DFT results

DFT-r2SCAN gives Ca2 Rh5 Sc1 Si2 [P4/mbm] an intensity reflection coefficient at 450 nm of 38 %, an intensity reflection coefficient at 550 nm of 47 %, an intensity reflection coefficient at 633 nm of 51 % and an intensity reflection coefficient at 650 nm of 52 %.

DFT-r2SCAN predicts that Cu1 N4 Zr6 [Cmcm] has an intensity reflection coefficient at 450 nm of 48 %, an intensity reflection coefficient at 550 nm of 55 %, an intensity reflection coefficient at 633 nm of 58 % and an intensity reflection coefficient at 650 nm of 58 %.

DFT-r2SCAN predicts that Mg1 Pd1 Rh1 Sc1 [F-43m] has an intensity reflection coefficient at 450 nm of 42 %, an intensity reflection coefficient at 550 nm of 54 %, an intensity reflection coefficient at 633 nm of 61 % and an intensity reflection coefficient at 650 nm of 63 %.

DFT-r2SCAN gives P2 Pd8 Zn1 [C2/m] an intensity reflection coefficient at 450 nm of 53 %, an intensity reflection coefficient at 550 nm of 54 %, an intensity reflection coefficient at 633 nm of 57 % and an intensity reflection coefficient at 650 nm of 58 %.

DFT-r2SCAN predicts that Pd6 Y1 Zn5 [Cmmm] has an intensity reflection coefficient at 450 nm of 48 %, an intensity reflection coefficient at 550 nm of 51 %, an intensity reflection coefficient at 633 nm of 59 % and an intensity reflection coefficient at 650 nm of 61 %.

DFT-r2SCAN predicts that Ag2 Ga1 Mg1 [P4/mmm] has an intensity reflection coefficient at 450 nm of 69 %, an intensity reflection coefficient at 550 nm of 68 %, an intensity reflection coefficient at 633 nm of 68 % and an intensity reflection coefficient at 650 nm of 69 %.

r²SCAN+rVV10 gives Ge1 Te3 Y4 [I4/mmm] an intensity reflection coefficient at 450 nm of 31 %, an intensity reflection coefficient at 550 nm of 30 %, an intensity reflection coefficient at 633 nm of 30 % and an intensity reflection coefficient at 650 nm of 30 %.

DFT-r2SCAN gives Cd2 K1 P3 Zn2 [R-3m] an intensity reflection coefficient at 450 nm of 35 %, an intensity reflection coefficient at 550 nm of 32 %, an intensity reflection coefficient at 633 nm of 31 % and an intensity reflection coefficient at 650 nm of 31 %.

DFT-r2SCAN predicts that B2 Ir1 Mo2 [Immm] has an intensity reflection coefficient at 450 nm of 57 %, an intensity reflection coefficient at 550 nm of 61 %, an intensity reflection coefficient at 633 nm of 61 % and an intensity reflection coefficient at 650 nm of 61 %.

DFT-r2SCAN predicts that Fe1 Ni3 Se4 [P-43m] has an intensity reflection coefficient at 450 nm of 34 %, an intensity reflection coefficient at 550 nm of 35 %, an intensity reflection coefficient at 633 nm of 53 % and an intensity reflection coefficient at 650 nm of 53 %.

DFT-r2SCAN predicts that Ga3 Pd1 Pt4 Sr2 [P-4m2] has an intensity reflection coefficient at 450 nm of 49 %, an intensity reflection coefficient at 550 nm of 51 %, an intensity reflection coefficient at 633 nm of 57 % and an intensity reflection coefficient at 650 nm of 58 %.

DFT-r2SCAN predicts that Ir1 Sn1 Sr1 Zn1 [R3m] has an intensity reflection coefficient at 450 nm of 54 %, an intensity reflection coefficient at 550 nm of 53 %, an intensity reflection coefficient at 633 nm of 59 % and an intensity reflection coefficient at 650 nm of 60 %.

DFT-r2SCAN predicts that Au3 Ca1 Sb2 [Immm] has an intensity reflection coefficient at 450 nm of 54 %, an intensity reflection coefficient at 550 nm of 64 %, an intensity reflection coefficient at 633 nm of 64 % and an intensity reflection coefficient at 650 nm of 64 %.

DFT-r2SCAN gives Ba1 Ir1 Zn2 [Cmcm] an intensity reflection coefficient at 450 nm of 49 %, an intensity reflection coefficient at 550 nm of 53 %, an intensity reflection coefficient at 633 nm of 55 % and an intensity reflection coefficient at 650 nm of 54 %.

DFT-r2SCAN predicts that Ni1 Pd4 Ti5 [P4/mmm] has an intensity reflection coefficient at 450 nm of 46 %, an intensity reflection coefficient at 550 nm of 48 %, an intensity reflection coefficient at 633 nm of 54 % and an intensity reflection coefficient at 650 nm of 55 %.

DFT-r2SCAN predicts that Ir2 Ti3 Zn1 [P-3m1] has an intensity reflection coefficient at 450 nm of 47 %, an intensity reflection coefficient at 550 nm of 48 %, an intensity reflection coefficient at 633 nm of 57 % and an intensity reflection coefficient at 650 nm of 57 %.

DFT-r2SCAN gives Ag2 Mg2 Zr3 [Cmmm] an intensity reflection coefficient at 450 nm of 61 %, an intensity reflection coefficient at 550 nm of 69 %, an intensity reflection coefficient at 633 nm of 71 % and an intensity reflection coefficient at 650 nm of 71 %.

DFT-r2SCAN gives Ca3 In1 Sn2 [P4/mmm] an intensity reflection coefficient at 450 nm of 41 %, an intensity reflection coefficient at 550 nm of 63 %, an intensity reflection coefficient at 633 nm of 73 % and an intensity reflection coefficient at 650 nm of 73 %.

DFT-r2SCAN gives Al2 Ga6 Sc1 [P2₁/c] an intensity reflection coefficient at 450 nm of 71 %, an intensity reflection coefficient at 550 nm of 73 %, an intensity reflection coefficient at 633 nm of 75 % and an intensity reflection coefficient at 650 nm of 75 %.

DFT-r2SCAN gives Fe7 Ge6 Ti4 [Im-3m] an intensity reflection coefficient at 450 nm of 49 %, an intensity reflection coefficient at 550 nm of 50 %, an intensity reflection coefficient at 633 nm of 52 % and an intensity reflection coefficient at 650 nm of 52 %.

DFT-r2SCAN predicts that Ca4AuSn3 [P4/mmm] has an intensity reflection coefficient at 450 nm of 39 %, an intensity reflection coefficient at 550 nm of 61 %, an intensity reflection coefficient at 633 nm of 69 % and an intensity reflection coefficient at 650 nm of 71 %.

r²SCAN+rVV10 gives Ba3 La3 Te8 Y1 [R-3m] an intensity reflection coefficient at 450 nm of 29 %, an intensity reflection coefficient at 550 nm of 19 %, an intensity reflection coefficient at 633 nm of 16 % and an intensity reflection coefficient at 650 nm of 15 %.

DFT-r2SCAN predicts that MgRhAu2 [P4/mmm] has an intensity reflection coefficient at 450 nm of 54 %, an intensity reflection coefficient at 550 nm of 57 %, an intensity reflection coefficient at 633 nm of 58 % and an intensity reflection coefficient at 650 nm of 58 %.

r²SCAN+rVV10 predicts that Ba1 C1 Mn1 [P4/nmm] has an intensity reflection coefficient at 450 nm of 30 %, an intensity reflection coefficient at 550 nm of 40 %, an intensity reflection coefficient at 633 nm of 44 % and an intensity reflection coefficient at 650 nm of 45 %.